First-principles data

zinc blende AlN with Ti on 2.08% of the cation sites and C on 2.08% of the anion sites, stress-free, one quasi-random Al47TiCN47 cell; r²SCAN+rVV10 (remark: not checked against measurements); energy difference from the wurtzite phase, E − E_wurtzite: 49.7 meV per formula unit
(2×1)-reconstructed Si(100) surface with one Si–NH₂ and one Si–H per dimer, all Si–NH₂ on the same side of the row, B atom (bonded to 3 F, and to N of the surface) of intact adsorbed BF3, coverage 0.85 per nm²; r²SCAN on r²SCAN+rVV10 geometries; initial-state Bader charge of B (no core hole): 2.43 e; B Bader charge (core-hole state, incl. hole charge): 2.15 e; adsorbate Bader electron gain in the core-hole state (overstates charge transfer): 0.58
hexagonal WC in P6̄m2, #187, He interstitial (Heᵢ), most stable site, He next to 3 W and 6 C; DFT-r2SCAN (remark: rough, from a coarse k-mesh); defect relaxation volume: 4.3 Å^3
non-crystalline In-Zn oxide of metal composition In:Zn = 1:5, O atom (bonded to 4 Zn; 3.39 Å from the defect) at an O vacancy (charge 0; the missing O was bonded to 1 In and 3 Zn; nearest metals Zn at 1.7 Å, In at 1.8 Å, Zn at 2.1 Å, Zn at 2.2 Å and Zn at 3.2 Å); LAK on r²SCAN geometries (remark: such values missed their lab check; a learned potential made the glass; includes a lasting rearrangement of the glass); ¹⁷O quadrupole coupling C_Q (eQV_zz/h): 0.99 MHz